Calculated properties

formula; functional; remark; segregation energy relative to the most stable site in bulk Rh (negative = favourable) [eV]
Mg diffusion along the Σ3 (112)[1-10] symmetric tilt grain boundary in fcc Rh; DFT-PBEsol; the same calculation in r2SCAN missed its lab check; -0.23